r²SCAN predicts that an O atom (bonded to 3 In and 1 Zn; 3.01 Å from the defect) at an O vacancy (charge 0; the missing O was bonded to 1 In and 3 Zn; nearest metals Zn at 1.4 Å, Zn at 1.8 Å, Zn at 1.9 Å, In at 2.3 Å and Zn at 3.0 Å) in amorphous In-Zn oxide (In:Zn = 1:1) (remark: not checked against measurements; a learned potential made the glass; with the core hole its sign may differ) has an initial-state O 1s binding-energy shift (relative to its element's mean in the defect-free film) of -0.52 eV and an initial-state O 1s binding-energy shift (relative to the same atom without the defect) of 0.09 eV. r²SCAN+rVV10 on rev-vdW-DF2 geometries gives an ordered monolayer of the silanetriol C12H12O3Si (O-H* + R-Si(OH)3 → O-Si(OH)2R* + H2O, R = biphenyl-4-yl) on low-cristobalite SiO2(101) with single (non-geminal) silanols at an areal density of 4.9 nm⁻² (remark: not checked against measurements; the silanes aren't cross-linked; a small difference, which magnifies errors; at one density or more, includes a rearrangement of the surface) a reaction energy per added molecule (on going from 2.45 to 4.90 per nm², negative if favourable) of -0.9 eV. LAK on r²SCAN geometries predicts that an O atom (bonded to 1 In and 3 Zn; 3.75 Å from the defect) at an O vacancy holding two H (charge +2; as one H on metal and a hydroxyl; the missing O was bonded to 1 Ga and 3 Zn; nearest metals Zn at 1.8 Å, Zn at 1.9 Å, Zn at 2.7 Å, Ga at 3.1 Å and In at 3.4 Å) in am-InGaZnO4 (remark: such values missed their lab check; a learned potential made the glass) has a quadrupole coupling C_Q of ¹⁷O of 2.59 MHz. PBE0-D3(BJ)//ωB97X-D3(BJ) predicts that the gas-phase protolysis Rh(MeCp)(chd) + HCl → Rh(chd)Cl + MeCpH (MeCpH: 1-methylcyclopentadiene, chd: 1,3-cyclohexadiene) (remark: the same calculation in ωB97M-V missed its lab check on activation energies; the saddle lies below the separated products) has an activation enthalpy at 298 K (from separated reactants, singlet path) of 76.8 kJ/mol. r²SCAN gives an iridium vacancy next to substitutional cobalt (Va_Ir–Co_Ir) in fcc iridium (in the lowest form on its migration path) (remark: the same calculation in PBEsol missed its lab check) a relaxation volume of -7.4 Å³. ωB97M-V//ωB97X-D3(BJ) gives gaseous Al(vinyl)3 (name: trivinylaluminium) a change in the cation's energy on relaxing from the neutral's geometry of -0.90 eV. r²SCAN gives AlAs in F-43m (in shear on (111) along [11-2], other stresses relaxed) a stiffness of the softest long-wavelength acoustic wave (at 35% shear strain) of 5.5 GPa. B2GP-PLYP-D3(BJ)//ωB97X-D3(BJ) predicts that the gas-phase dissociation HfH(NMe2) → HfH + NMe2 (remark: not checked against measurements; the spin-orbit correction may lower a closed shell slightly too much) has a bond dissociation energy at 0 K of 4.23 eV. TASK on r²SCAN+rVV10 geometries gives a (001)-oriented ferroelectric KNbO3 film (P4mm) sandwiched between short-circuited rhodium-terminated RhAl(001) electrodes (17 cation planes thick, ending in KO, CsCl-type RhAl strained to fit the film, abrupt single-domain model) (remark: the same calculation in HSE06 missed its lab check; the electrode is strained by up to 5.6%; carriers spilled into the film in r2SCAN+rVV10, so barriers and fields reflect a pinned band edge, not the interface) an electron barrier (interface that the polarization points away from) of 1.11 eV, an electron barrier (interface that the polarization points toward) of 0.10 eV, a hole barrier (interface that the polarization points away from) of 1.33 eV and a hole barrier (interface that the polarization points toward) of 2.34 eV. rev-vdW-DF2 gives the reaction Ni(CH2CHCH2)(Cp)* → Ni(cyclo[CCHCHCHCH])(CH2CHCH2)* + H* on Ni-terminated δ-Ni2Si(100) (axes b < a < c) (remark: this method missed its lab check; close to its periodic image, so may depend on the cell's size; the barrier may be too low, as DFT didn't follow the whole path) an activation barrier from the adsorbed reactant of 1.43 eV and an energy of the transition state relative to the gas-phase reactant of -1.83 eV. scalar-relativistic r²SCAN gives an isolated pair of neutral Li and Ti atoms (lowest electronic state found, head-on collision, by centre-of-mass energy) (remark: not checked against measurements; r2SCAN's free Ti atom has a configuration that isn't the lowest in CCSD(T)) a distance of closest approach (at 1 eV) of 1.760 Å, a distance of closest approach (at 3 eV) of 1.470 Å, a distance of closest approach (at 10 eV) of 1.149 Å, a distance of closest approach (at 30 eV) of 0.901 Å and a distance of closest approach (at 100 eV) of 0.629 Å. ωB97M-V//ωB97X-D3(BJ) gives the gas-phase reaction Zr(N(CH3)2)4 + cyclo[NHSiH2NHSiH2] → Zr(cyclo[NSiH2NHSiH2])(N(CH3)2)3 + HN(CH3)2 (second reactant: a molecular model of a silazane ring of two Si; surface modeled: silicon nitride) a Eckart tunneling factor at the highest transition state (100 °C) of 1, a Eckart tunneling factor at the highest transition state (200 °C) of 1, a Eckart tunneling factor at the highest transition state (300 °C) of 1 and a Eckart tunneling factor at the highest transition state (400 °C) of 1. HSE06 on r²SCAN+rVV10 geometries gives a periodically repeated stack of (001)-oriented TiO2 and ZrO2 layers on a common anatase lattice (2 and 2 cation planes in turn, stress-free, space group P21/m) (remark: not checked against measurements) a theoretical band gap of 4.21 eV. transition-state theory on rev-vdW-DF2//r²SCAN+rVV10 gives the reaction AlCl3 → AlCl2* + Cl* (dissociative adsorption) on bare Rh(111) (0.99 nm² cell) (remark: r2SCAN+rVV10 missed its lab check on barriers; its electronic state is in doubt; r2SCAN+rVV10's magnetism here may be an artefact) a log10 of the rate constant of crossing the barrier in s⁻¹ (from the adsorbed state, 100 °C) of 11.3, a log10 of the rate constant of crossing the barrier in s⁻¹ (from the adsorbed state, 200 °C) of 11.5, a log10 of the rate constant of crossing the barrier in s⁻¹ (from the adsorbed state, 300 °C) of 11.7 and a log10 of the rate constant of crossing the barrier in s⁻¹ (from the adsorbed state, 400 °C) of 11.8. r²SCAN gives heavily aluminum-doped 3C-SiC (F-43m) with 0.926% carbon-site substitution (4.5×10²⁰ cm⁻³) (periodic array of neutral dopants, at the undoped r2SCAN lattice, no spin-orbit coupling) (remark: not checked against measurements) a shift on doping of the lowest level into which the valence band edge splits (majority spin) of -0.072 eV, a spectral weight of the lowest level into which the valence band edge splits (majority spin) of 87 %, a shift on doping of the second-lowest level into which the valence band edge splits (majority spin) of 0.924 eV and a spectral weight of the second-lowest level into which the valence band edge splits (majority spin) of 9 %. r²SCAN gives antimony incorporated on the aluminum sublattice (Sb_Al) in alpha-aluminium oxide in R-3c (net spin 1 μB at charge +1 and 0 μB at charge 0) (remark: one charge is never the lowest (negative U); such barriers missed their lab check, and real ones can be far lower) a classical capture barrier from the configuration-coordinate curves (electron capture at charge +1) of 0.90 eV, a Marcus capture barrier (electron capture at charge +1) of 1.00 eV, a classical capture barrier from the configuration-coordinate curves (hole capture at charge 0) of 0.89 eV and a Marcus capture barrier (hole capture at charge 0) of 0.62 eV.